1. LuNbO4 (I41/amd): PBEsol (remark: without LO-TO splitting) highest zone-center phonon 915 cm⁻¹
2. K5NaTe3 (P-62m): PBE electron effective mass 0.24 electron masses